1. GaP (F-43m), recoiling P atom, bonded to 4 Ga, 144-atom cell at 0 K, kicked along [0.32 -0.48 1], 26° from pointing at a bonded neighbour, on a line that passes 1.0 Å from the Ga atom 2.1 Å ahead, one trajectory after a recoil of 39.1 eV: r2SCAN molecular dynamics (remark: may be off, as a trajectory didn't conserve energy well) primary knock-on atom (PKA) kinetic energy E$_k$ at a simulation time of 433.76 fs 0.09 eV, primary knock-on atom (PKA) kinetic energy E$_k$ at a simulation time of 653.52 fs 0.35 eV, primary knock-on atom (PKA) kinetic energy E$_k$ at a simulation time of 976.95 fs 0.05 eV, primary knock-on atom (PKA) kinetic energy E$_k$ at a simulation time of 1467.4 fs 0.04 eV
2. Si2N2O, recoiling O atom, sinoite structure, axes c < b < a, bonded to 2 Si, 200-atom cell at 0 K, kicked about 3° off [001], 79° from pointing at a bonded neighbour, on a line that passes 0.2 Å from the O atom 4.8 Å ahead, one trajectory after a recoil of 17.2 eV: r2SCAN molecular dynamics (remark: may be off, as a trajectory didn't conserve energy well) primary knock-on atom (PKA) kinetic energy E$_k$ at a simulation time of 3.12 fs 16.64 eV, primary knock-on atom (PKA) kinetic energy E$_k$ at a simulation time of 3.91 fs 16.33 eV, primary knock-on atom (PKA) kinetic energy E$_k$ at a simulation time of 5.48 fs 15.44 eV, primary knock-on atom (PKA) kinetic energy E$_k$ at a simulation time of 8.71 fs 12.44 eV, primary knock-on atom (PKA) kinetic energy E$_k$ at a simulation time of 12.22 fs 8.40 eV, primary knock-on atom (PKA) kinetic energy E$_k$ at a simulation time of 18.81 fs 4.25 eV